Computed values

hybrid DFT (HSE06) gives tantalum-site magnesium in L12 TaRh3 (1/8 substitution) a substitution energy of 1.6 eV.
DFT-PBEsol gives gallium-site mercury in V2GaC (space group P6_3/mmc) (1/8 substitution) a substitution energy of 1.0 eV.
DFT (r2SCAN) predicts that gallium-site germanium in Cu2InGaO4 (space group P-3m1) (1/4 substitution) has a substitution energy of 2.2 eV.
DFT-PBEsol predicts that tantalum-site manganese (site 3 of 4) in Ta4V2C3 (space group P3m1) (1/16 substitution) has a substitution energy of 1.3 eV.